First-principles data

| crystal | symmetry | method | result |
|---|---|---|---|
| Co3Ga2 | I4/mmm, #139 | r2SCAN+rVV10 | D_calc 9.10 g/cm^3; signed distance to the hull of all other phases (positive above) 42 meV per atom; E_coh 4.33 eV atom⁻¹; DOS at the Fermi level 0.55 per eV per atom |
| Sb2SiTe5 | P2/m, #10 | r2SCAN+rVV10 | net spin moment 0.00 μ_B/atom |
| Zr2TaFe6 | R-3m | DFT-r2SCAN | B_0 151 GPa |
| WGaSi | P4/nmm, #129 | DFT-r2SCAN | volume per atom 15.3 Å³/atom |